Calculated properties

ordered Ga0.5Al0.5P0.75Sb0.25 (space group P3m1), neutral Sb vacancy (VSb), 32 atoms per supercell
functional: hybrid DFT (HSE06)
remark: doubtful
total spin magnetic moment of the cell: 0.500 Bohr magnetons
largest on-site spin moment: 0.110 Bohr magnetons

wurtzite BeO, Rh replacing Be (RhBe), 1 of 18 replaced
functional: MGGAC
total spin magnetic moment of the cell: 2.999 Bohr magnetons
largest on-site spin moment: 2.242 Bohr magnetons

rock-salt AgCl (space group Fm-3m), Co substituting for Ag, 1 in 16
functional: r2SCAN+rVV10
total spin magnetic moment of the cell: 2.074 Bohr magnetons
largest on-site spin moment: 1.962 Bohr magnetons

K2MgCl2I2 (space group I4/mmm), S replacing Cl (SCl), 1 of 10 replaced
functional: DFT (r2SCAN)
total spin magnetic moment of the cell: 1 Bohr magnetons
largest on-site spin moment: 0.567 Bohr magnetons

BaAl2Ti2O8 (space group P-3), Zn replacing Al (ZnAl), 1 of 4 replaced
functional: r2SCAN+rVV10
total spin magnetic moment of the cell: 1 Bohr magnetons
largest on-site spin moment: 0.182 Bohr magnetons

KAuTe (space group P63/mmc), Sb substituting for Te, 1 in 8
functional: DFT (r2SCAN)
remark: doubtful
total spin magnetic moment of the cell: 0.331 Bohr magnetons
largest on-site spin moment: 0.038 Bohr magnetons

Mn2GeBr6 (space group C2/m), Te substituting for Br (next to 2 Ge and 1 Mn), 1 in 24
functional: DFT (LDA)
total spin magnetic moment of the cell: 39 Bohr magnetons
largest on-site spin moment: 4.336 Bohr magnetons

orthorhombic ZnSiN2 (space group Pna21), Sb substituting for Zn, 1 in 8
functional: GAM
total spin magnetic moment of the cell: 1 Bohr magnetons
largest on-site spin moment: 0.273 Bohr magnetons

Sr2AlNbO6 (space group Fm-3m), As substituting for O, 1 in 24
functional: DFT (r2SCAN)
total spin magnetic moment of the cell: 1 Bohr magnetons
largest on-site spin moment: 0.341 Bohr magnetons

half-Heusler TiPtGe, Mo replacing Ge (MoGe), 1 of 8 replaced
functional: PBEsol+SOC
total spin magnetic moment of the cell: 1.981 Bohr magnetons
largest on-site spin moment: 0.930 Bohr magnetons
largest single-atom μ_orb (magnitude): 0.012 Bohr magnetons

V3FeGaSe8 (space group R3m), neutral Se vacancy (Vac_Se) (next to 1 Fe, 1 Ga and 2 V), 26 atoms per supercell
functional: hybrid DFT (HSE06)
total spin magnetic moment of the cell: 13.83 Bohr magnetons
largest on-site spin moment: 3.393 Bohr magnetons

Al2SnO5 (space group Cmcm), V substituting for Sn, 1 in 6
functional: r2SCAN+rVV10
total spin magnetic moment of the cell: 1 Bohr magnetons
largest on-site spin moment: 0.836 Bohr magnetons

K3CrO8 (space group I-42m), neutral interstitial Li atom (Li_i), 24 atoms per supercell
functional: DFT (PBEsol)
remark: doubtful: the cell isn't fully relaxed
total spin magnetic moment of the cell: 3 Bohr magnetons
largest on-site spin moment: 1.685 Bohr magnetons

In4N3P (space group Pm), C replacing N (CN) (site 2 of 3), 1 of 12 replaced
functional: DFT (r2SCAN)
remark: doubtful
total spin magnetic moment of the cell: 0.185 Bohr magnetons
largest on-site spin moment: 0.030 Bohr magnetons

SrSiO3 (space group Pm-3m), Gd substituting for Sr, 1 in 8
functional: PBEsol+U
remark: doubtful
total spin magnetic moment of the cell: 6.654 Bohr magnetons
largest on-site spin moment: 6.849 Bohr magnetons

ReSSe (space group I-4m2), neutral interstitial H atom (H_i), 24 atoms per supercell
functional: EV93
remark: doubtful
total spin magnetic moment of the cell: 0.172 Bohr magnetons
largest on-site spin moment: 0.030 Bohr magnetons

ordered Mg0.4Cd0.6S0.8Se0.2 (space group R3m), Mn replacing Cd (MnCd) (site 3 of 3), 8.33% Mn substitution
functional: DFT (LDA)
total spin magnetic moment of the cell: 5 Bohr magnetons
largest on-site spin moment: 4.204 Bohr magnetons

K2NiF4-type Ca2SiO4, H replacing O (HO) (next to 2 Si), 1 of 20 replaced
functional: DFT (PBEsol)
total spin magnetic moment of the cell: 0.973 Bohr magnetons
largest on-site spin moment: 0.095 Bohr magnetons

ordered ZnSe0.75Te0.25 (space group Amm2), neutral antisite Zn on the Te sublattice (ZnTe), 32 atoms per supercell
functional: DFT (LDA)
remark: doubtful: the moment doesn't fit the electron count, so bands are partly filled on this k-mesh
total spin magnetic moment of the cell: 1.478 Bohr magnetons
largest on-site spin moment: 0.431 Bohr magnetons

Sr4RuGaO8 (space group Cmmm), neutral Ga interstitial (Ga_i), 28 atoms per supercell
functional: HLE16
remark: not the ground state
total spin magnetic moment of the cell: 3 Bohr magnetons
largest on-site spin moment: 1.194 Bohr magnetons

alpha-NaAlH4, neutral H vacancy (VH), 60 atoms per supercell
functional: DFT (r2SCAN)
total spin magnetic moment of the cell: 1 Bohr magnetons
largest on-site spin moment: 0.057 Bohr magnetons

ferroelectric LiTaO3 (space group R3c), Co substituting for Ta, 1 in 8
functional: DFT (r2SCAN)
total spin magnetic moment of the cell: 4 Bohr magnetons
largest on-site spin moment: 2.543 Bohr magnetons

CrAsSe (space group Pca2_1), neutral antisite Cr on the Se sublattice (CrSe), 24 atoms per supercell
functional: DFT (PBEsol)
remark: doubtful
total spin magnetic moment of the cell: 20.01 Bohr magnetons
largest on-site spin moment: 3.115 Bohr magnetons

RuTlF6 (space group R-3), Co replacing Ru (CoRu), 1 of 4 replaced
functional: PBEsol+SOC
remark: doubtful: the moment doesn't fit the electron count, so bands are partly filled on this k-mesh
total spin magnetic moment of the cell: 8.642 Bohr magnetons
largest on-site spin moment: 1.966 Bohr magnetons
largest single-atom μ_orb (magnitude): 0.089 Bohr magnetons

CaGa4O7 (space group C2/c), Be replacing Ga (BeGa) (site 2 of 2), 1 of 8 replaced
functional: MS-PBEl
total spin magnetic moment of the cell: 1 Bohr magnetons
largest on-site spin moment: 0.198 Bohr magnetons

melilite-type Ba2FeGe2O7, neutral Ba vacancy (VBa), 48 atoms per supercell
functional: HLE16
total spin magnetic moment of the cell: 18 Bohr magnetons
largest on-site spin moment: 3.827 Bohr magnetons

Na2LiScCl6 (space group R3), Sr substituting for Na (site 2 of 2), 1 in 6
functional: r2SCAN+rVV10
total spin magnetic moment of the cell: 1 Bohr magnetons
largest on-site spin moment: 0.352 Bohr magnetons

greenockite (CdS), Ni replacing Cd (NiCd), 1 of 18 replaced
functional: BEEF-vdW
total spin magnetic moment of the cell: 1.999 Bohr magnetons
largest on-site spin moment: 1.271 Bohr magnetons

Cs3KCl4 (space group Cmmm), neutral Cs vacancy (site 2 of 2), 32-atom cell
functional: DFT (r2SCAN)
total spin magnetic moment of the cell: 0.999 Bohr magnetons
largest on-site spin moment: 0.134 Bohr magnetons

Ga4N3P (space group I-42m), C substituting for N (site 2 of 2), 8.33% C
functional: DFT (r2SCAN)
remark: doubtful
total spin magnetic moment of the cell: 0.333 Bohr magnetons
largest on-site spin moment: 0.114 Bohr magnetons

Ge3N4 (space group P31c), Be replacing Ge (BeGe) (site 2 of 2), 1 of 12 replaced
functional: DFT (r2SCAN)
total spin magnetic moment of the cell: 2 Bohr magnetons

MoOCl4 (space group I4), Nb replacing Mo (NbMo), 1 of 4 replaced
functional: rVV10
total spin magnetic moment of the cell: 0.995 Bohr magnetons
largest on-site spin moment: 0.140 Bohr magnetons